Computed values

[r2SCAN] ZrSiSb (P4/nmm), (001)-oriented surface: electron work function = 4.95 eV
[revTPSS] Rh3PtGe4 (Pm): magnetic moment = 0.00 μ_B/atom
[OFR2] IrPt6CuSi4 (P-43m): density = 14.17 g/cm3, DOS(EF) = 0.27 per eV per atom
[r2SCAN] Sc3Si2S (Pmmn), (001)-oriented surface: electron work function = 3.25 eV
[r2SCAN] TaAlC2 (P63/mmc): shear modulus G = 69.6 GPa, modulus of elasticity in tension = 191 GPa
[r2SCAN] La6InHf10Se6S20 (C2/m): shear modulus G = 20 GPa, modulus of elasticity in tension = 50 GPa
[HSE06 with spin-orbit coupling where it matters, over all directions] Zn2Be4SeS5 (Cm), carriers: electrons: electron effective mass m* = 0.38 m₀
[r2SCAN] Rb2TlAsO3 (P213): density = 5.26 g/cm3, cohesive energy = 3.64 eV/atom
[r²SCAN+rVV10] LiCaCuSnS4 (I-4): shear modulus G = 11 GPa, modulus of elasticity in tension = 30 GPa
[r2SCAN] BaLaPd4GeSi3 (P4/mbm): average volume per atom = 19.9 Å³/atom
[r2SCAN] Mn8Ir9Au5Al4 (Cmmm): largest local moment = 3.92 μB, magnetisation μ0M = 0.00 T, magnitude of the spin polarization at the Fermi level = 1 %, min(E_non-FM) − EFM = -107 meV per magnetic atom
[r²SCAN+rVV10] Na4Ag2FeCl8 (I4/mmm): formation energy per atom = -1.55 eV/atom
[r2SCAN] CoNi2Si3 (Cmmm): average volume per atom = 12.4 Å³/atom
[r2SCAN] TcSi2 (I4/mmm): average volume per atom = 12.9 Å³/atom
[r²SCAN+rVV10] PaO(BO3) (Pmma): magnetic moment = 0.00 μ_B/atom
[PBEsol] NaLiHfZr3N6 (P3112): donor level depth EC − ED (hydrogenic model) = 0.2 meV, effective donor Bohr radius aD = 202.3 Å, ε_static (point-charge screening) = 168.6
[r²SCAN+rVV10] CaGeAs (P4/nmm): Wulff-averaged surface energy = 0.48 J/m^2, Wulff area fraction of the main facet family = 63 %, flatness of the equilibrium crystal habit = 1.16, elongation of the equilibrium crystal habit = 1, sphericity of the equilibrium crystal shape = 0.80, formation energy ΔEf for a 5 nm crystallite = -0.654 eV/atom
[r2SCAN] Y5Hf3N8 (R-3m): density = 8.54 g/cm3, E_hull (compound itself excluded from the hull) = 7 meV atom⁻¹, cohesive energy = 6.85 eV/atom, DOS(EF) = 0.20 per eV per atom
[r2SCAN] Ac3O4 (I-43d): magnetic moment = 0.13 μ_B/atom
[r2SCAN] Fe2CoSi3 (Cmmm), (010)-oriented surface: surface energy σ = 1.40 J/m^2
[HSE06] BaSrScO3Cl (P-421m): calculated smallest valence-to-conduction band separation at the same k-point = 5.26 eV, calculated band gap in the presence of spin-orbit coupling = 5.26 eV
[r²SCAN+rVV10] corundum-type In2S3: Wulff-averaged surface energy = 0.55 J/m^2, Wulff area fraction of the main facet family = 34 %, flatness of the equilibrium crystal habit = 1.58, elongation of the equilibrium crystal habit = 1, sphericity of the equilibrium crystal shape = 0.90, formation energy ΔEf for a 5 nm crystallite = -0.665 eV/atom
[PBEsol] Nb7C6 (R-3): magnetic moment = 0.00 μ_B/atom
[r²SCAN+rVV10] (H3O)3Cd3(HCl)3I6ClF2 (Cm): E_hull (compound itself excluded from the hull) = 29 meV atom⁻¹
[r2SCAN] Tm2GaSiSe4 (P-3m1) (remark: 4f levels left out): calculated energy gap = 0.93 eV
[r2SCAN] (NH4)3RbSn4Cl12 (P1): shear modulus G = 3 GPa, modulus of elasticity in tension = 8 GPa
[r²SCAN, against HSE06's band edges] LiZnSb (F-43m), interstitial H: donor transition level below the conduction band minimum = 1.09 eV, acceptor level above the VBM = 0.05 eV, trap depth of the deepest defect level, relative to the nearest band edge = 0.05 eV, formation energy of H_i⁺ at the VBM = 1.84 eV
[r²SCAN with the RPA's correction] Mn3TiN4 (Pm-3m), neutral nitrogen vacancy: formation energy of a neutral N vacancy including the random phase approximation correction = 0.59 eV
[r2SCAN] HfBe4C3 (R-3m): shear modulus G = 220 GPa, modulus of elasticity in tension = 493 GPa
[r²SCANh] KZr2N3 (I4/mmm): average volume per atom = 15.7 Å³/atom
[r²SCAN+U] Cm2MoO6 (P212121): largest local moment = 6.35 μB, magnetisation μ0M = 0.00 T, min(E_non-FM) − EFM = -6 meV per magnetic atom
[r2SCAN] Cu4Pd12S7 (I-43m): average volume per atom = 15.5 Å³/atom